Simulation summary

Compound  Case  Method  Remark  Result
reduced-density amorphous InGaZnO$_4$ (ρ = 5.24 g cm⁻³)  Zn atom (with a share of the trapped electrons; neighbours O at 1.95, 2.01 and 2.05 Å; nearest metal In at 2.64 Å; 5.38 Å from the defect) at interstitial H (charge -1; as a hydroxyl; nearest metals Ga at 2.5 Å, In at 2.8 Å, Zn at 3.1 Å, Ga at 3.2 Å and Zn at 5.4 Å)  LAK on r2SCAN geometries  such values missed their lab check; a learned potential made the glass; it may ionize in a larger cell; metals trap two of the electrons, and in HSE06 such forms are almost never as stable as charge +1; includes a lasting rearrangement of the glass  C_Q(⁶⁷Zn) 20.5 MHz; quadrupolar asymmetry parameter η$_Q$ 0.54
clean Ge(001) 2×1  reaction P (adatom) + Ge (top layer) → P (top layer) + Ge (adatom) (an adatom's exchange into the top layer), 2.56 nm² cell  r2SCAN+rVV10  not checked against measurements  E$_{act}$ 0.66 eV; reverse barrier height E$_b$,rev 0.79 eV
amorphous Al2O3 with 7.2 OH per nm²  reaction O-H* + MoO2Cl2 → O-MoO2Cl* + HCl at a full inhibitor layer of butyltrihydroxysilane (bound by Si(nBu)(OH)3 + OH* → SiC4H11O3* + H2O; 3.6 per nm²), 1.11 nm² cell  HSE06-D3(BJ)//r2SCAN+rVV10  not checked against measurements; from a constrained structure, not a true saddle; one patch of a glass that a learned potential made; the slab has a lower form  E$_{TS}$ relative to the separated reactants 0.33 eV; energy barrier with respect to the adsorbed state 1.09 eV
4H-SiC  V_C, 4H polytype, hexagonal (h) C site, charge +2, no free-carrier scattering, averaged over directions  r2SCAN + T-matrix and Boltzmann transport  this method missed its lab check on dopants that give free carriers; the defect's scattering is probably a little low; a lower structure may have been missed; this charge state may not be the stable one  defect concentration n$_d$ that lowers κ$_L$ by 10% at 300 K 3.3e+18 cm⁻³; defect concentration n$_d$ that lowers κ$_L$ by 50% at 300 K 6.4e+19 cm⁻³
lone tin adatom on suspended monolayer 1H-WSe$_2$ with one W vacancy and its entire first Se coordination shell of six atoms also vacant  where it lands  r2SCAN+rVV10  this method missed its lab check  perpendicular distance from the mid-plane of the sheet 0.00 Å
*N$_2$H$_4$ + *O → *NH$_2$NH + *OH on Ru(0001)  -  r2SCAN+rVV10//rev-vdW-DF2  the same calculation in rev-vdW-DF2 missed its lab check  activation energy relative to the separately adsorbed reactants 0.66 eV
one copper atom on free-standing graphene with a six-atom hole (one ring) whose 6 rim atoms are replaced by nitrogen  -  RPBE on r2SCAN+rVV10 geometries  the same calculation in r2SCAN+rVV10 missed its lab check  E$_{ads}$ at the most favorable site, referenced to the isolated atom, positive for binding 2.78 eV; lowest-energy-site energy with respect to an adatom on the pristine monolayer -2.89 eV
neutral Mo atom interacting with a neutral Te atom in vacuum  lowest electronic state found, relative to the separate atoms  scalar-relativistic r2SCAN  not checked against measurements  potential energy of interaction with the atoms 1.4 Å apart 52.20 eV; potential energy of interaction with the atoms 1.5 Å apart 34.78 eV; potential energy of interaction with the atoms 1.6 Å apart 22.03 eV; potential energy of interaction with the atoms 1.8 Å apart 7.756 eV; potential energy of interaction with the atoms 2 Å apart 1.172 eV; potential energy of interaction with the atoms 2.2 Å apart -1.562 eV
trisilylamine adsorbed on β-Si3N4(0001) with 6.0 F and 6.0 NH per nm²  coverage 0.67 per nm², intact  RPBE-D3//r2SCAN+rVV10  not checked against measurements  energy of adsorption, negative when adsorption is favorable -0.48 eV
gaseous TeHBr⁺  doublet, cation of: bromohydridotellurium  ωB97X-D3(BJ)  -  harmonic frequency 1 of 3 (lowest to highest) 324 cm^-1; harmonic frequency 2 of 3 (lowest to highest) 687 cm^-1; harmonic frequency 3 of 3 (lowest to highest) 2178 cm^-1
amorphous SiO$_2$ with a methylated surface, used as a model of SiOCH, having 2.8 Si-CH$_3$ and 1.4 OH per square nanometer  reaction O-H* + MoOCl4 → O-MoCl4(OH)*, 1.45 nm² cell, gas at 10 Pa  transition-state theory on HSE06-D3(BJ)//r2SCAN+rVV10  r2SCAN+rVV10 missed its lab check on sticking probabilities; one patch of a glass that a learned potential made; the product can fall back, so it assumes a further step that takes 1 s; the slab may have a lower form; with estimated vibrations  log10 of the net rate per site in s⁻¹ at 150 °C, ignoring competing reactions -14.1; log10 of the net rate per site in s⁻¹ at 250 °C, ignoring competing reactions -14.1; log10 of the net rate per site in s⁻¹ at 350 °C, ignoring competing reactions -14.1; log10 of the net rate per site in s⁻¹ at 450 °C, ignoring competing reactions -14.1
gaseous dicobalt octacarbonyl (Co2(CO)8)  Co atom (bonded to 5 C and Co; one of 2 alike), isolated molecule  RPBE ΔSCF on r2SCAN+rVV10 geometries  less sure for a transition metal in a compound  core-level Co 2p3/2 binding-energy shift (relative to Co bonded to 7 C in gaseous CoCp(CO)2) 0.79 eV